mBEEF run on ZrV2Ru3 (space group P4/mmm), (110) surface, 8.4 Å film finished: E_vac − EF = 4.43 eV
PBEsol run on CuBiO₃, (001) film, thickness t ≈ 13 Å (ordered-cell indices), P substitution at the outermost Bi sites finished: electron affinity (EA) = 6.53 eV
PBEsol+DMFT run on MnAlSi (space group I4mm, no. 107) finished: computed E_gap = 0.33 eV
HSE06 run on (110)-oriented Ca₃Mg₂Al surface (space group P4/mmm, no. 123), film 5.4 angstroms in thickness finished: density of states within about 0.2 eV of the Fermi energy = 0.702 states/eV per atom
r²SCAN run on InAl₅As₅Sb (space group Pm, no. 6), Se_As (site 2 of 5), 1/20 substitution finished: a-axis length = 5.788 Å, unit-cell edge length b = 4.122 Å, c = 12.44 Å, average distance from the impurity site to the 4 nearest atoms = 2.644 Å, change in average atomic volume = 0.083 %
PBEsol run on MoCu₃Te₄ (space group P4̄3m, no. 215), P_Te, 1/16 substitution finished: substitution energy = -0.42 eV
PBEsol run on Ag₄Hg₂Ge₂PS₇ (space group Imm2, no. 44), two solute atoms near each other finished: computed E_gap (HOMO-LUMO) = 0.000 eV
LAK run on Tl₂CS₃ (space group C2/c, no. 15) (remark: doubtful: it includes the strain energy of another functional's geometry) finished: formation energy from the elements = -0.27 eV atom⁻¹ [measured: Tl2CS3 (phase not stated): formation enthalpy = -87.9 kJ/mol (298 K)]
PBEsol run on Mn₂Fe₂Co₃ (space group Imm2, no. 44) (remark: doubtful) finished: computed E_gap = 0.00 eV
r²SCAN run on PdSe₂ (space group Pa3̄, no. 205), Y_Pd, 1/8 substitution finished: density of states within about 0.4 eV of the Fermi energy = 0.543 states/eV per atom
r²SCAN run on V₂Au (space group C2/m, no. 12) finished: mean atomic volume = 14.6 Å³/atom
LMBJ run on mullite-type Bi₂Al₄O₉, Hg_Al (6-fold site), 1/8 substitution finished: maximum spin magnetic moment on a single atom = 0.221 Bohr magnetons
PET-MAD-S 1.6 (machine-learned potential) run on Ta₁₂Sn₃Au (space group Fm3̄, no. 202) finished: bulk modulus K = 151 GPa
LDA run on (112̄0)-oriented Pt₃CuAl₆ surface (space group P3m1, no. 156), film 8.4 angstroms in thickness (remark: doubtful: it includes the strain energy of another functional's geometry) finished: γ_surf = 1.58 J m-2
MACE-MPA-0 (machine-learned potential) run on MgRh₄ZnGa₂ (space group P4/mmm, no. 123), Co_Zn, 1/4 substitution finished: substitution energy = 1.42 eV
r²SCAN run on Pb₂HgSnTeSe₃ (space group Pm, no. 6) finished: average distance d_avg from Te to the 6 nearest atoms = 3.174 Å, average distance d_avg from Se to the 6 nearest atoms = 3.077 Å